Ba5AgZn4 (P4/mmm), (110) surface, 11.3 Å film by HISS (remark: doubtful: it includes the strain energy of another functional's geometry) -> specific surface energy 0.4 J m-2
(110)-oriented Ni2PtSc3 surface (No. 123), d_slab = 9.0 Å by MACE-MPA-0 (machine-learned potential) -> specific surface energy 1.1 J m-2
(001)-oriented RbSbO2 surface (No. 15), d_slab = 7.0 Å by HSE12s+SOC (remark: doubtful: it includes the strain energy of another functional's geometry) -> specific surface energy 0.3 J m-2
(10-10)-oriented ReTaSi surface (No. 189), d_slab = 17.8 Å by LDA (remark: doubtful: it includes the strain energy of another functional's geometry) -> specific surface energy 2.9 J m-2
(101)-oriented Mo3Nb2Ti surface (No. 123), d_slab = 12.0 Å by HSE06 (remark: doubtful: it includes the strain energy of another functional's geometry) -> specific surface energy 2.8 J m-2
(100)-oriented LiCl2 surface (No. 2), d_slab = 10.5 Å by BLYP+D3 (remark: doubtful: it includes the strain energy of another functional's geometry) -> specific surface energy 0.3 J m-2
(010)-oriented PdCs2S2 surface (No. 71), d_slab = 11.0 Å by SevenNet-0 (machine-learned potential) -> specific surface energy 0.3 J m-2
(110)-oriented RhIr4 surface (No. 87), d_slab = 4.3 Å by HSE06 (remark: doubtful: it includes the strain energy of another functional's geometry) -> specific surface energy 3.6 J m-2
(11-20)-oriented GdRbO2 surface (No. 166), d_slab = 3.5 Å by GGA-PBEsol -> specific surface energy 0.7 J m-2
(11-20)-oriented InNiRbCl6 surface (No. 149), d_slab = 9.5 Å by r²SCAN -> specific surface energy 0.2 J m-2
(010)-oriented Pd3PtMg2 surface (No. 65), d_slab = 6.1 Å by r²SCAN -> specific surface energy 1.5 J m-2
(110)-oriented AuLa2Ge surface (No. 123), d_slab = 5.1 Å by HSE06 (remark: doubtful: it includes the strain energy of another functional's geometry) -> specific surface energy 0.7 J m-2
(100)-oriented ZnCu2Sr2O2Se2 surface (No. 139), d_slab = 4.0 Å by PET-MAD-S 1.6+D3(BJ) (machine-learned potential) -> specific surface energy 1.0 J m-2
NiAuSn6 (R-3), (10-10) surface, 5.5 Å film by r2SCAN+rVV10 -> specific surface energy 0.6 J m-2
(11-20)-oriented LuCa2SbO6 surface (No. 148), d_slab = 5.7 Å by HSE06 -> specific surface energy 1.2 J m-2
(110)-oriented La2AsSb surface (No. 123), d_slab = 18.9 Å by r2SCAN+D3(BJ)-ATM -> specific surface energy 0.7 J m-2
(100)-oriented Pt6IrFe surface (No. 139), d_slab = 9.6 Å by GGA-PBEsol -> specific surface energy 2.5 J m-2
TaW (Fd-3m), (311) surface, 3.9 Å film by r2SCAN+rVV10 -> specific surface energy 3.7 J m-2
(110)-oriented SnPtSc2 surface (No. 123), d_slab = 9.3 Å by optPBE-vdW (remark: doubtful: it includes the strain energy of another functional's geometry) -> specific surface energy 0.9 J m-2
RhNiCu2 (I-4m2), (100) surface, 5.5 Å film by LDA (remark: doubtful: it includes the strain energy of another functional's geometry) -> specific surface energy 2.7 J m-2
(010)-oriented NiPt5Ge3 surface (No. 38), d_slab = 11.5 Å by r²SCAN -> specific surface energy 1.3 J m-2
(10-10)-oriented In3AgPt2Y3 surface (No. 189), d_slab = 6.7 Å by TM (remark: doubtful: it includes the strain energy of another functional's geometry) -> specific surface energy 1.6 J m-2
(110)-oriented In2SeS surface (No. 31), d_slab = 11.4 Å by PBEsol+D3(BJ) (remark: doubtful: it includes the strain energy of another functional's geometry) -> specific surface energy 1.0 J m-2
(100)-oriented AlGa3Ca surface (No. 107), d_slab = 8.6 Å by PET-OMat-S (machine-learned potential) -> specific surface energy 0.6 J m-2